Calculated properties

Formula  Space group  Method  Root-mean-square displacement of Ca along one axis at 298 K [angstrom]  Root-mean-square displacement of Co along one axis at 298 K [angstrom]  Root-mean-square displacement of P along one axis at 298 K [angstrom]  Root-mean-square displacement of O along one axis at 298 K [angstrom]
CoCaP4O12  C2/c  r²SCAN+U  0.096  0.088  0.089  0.119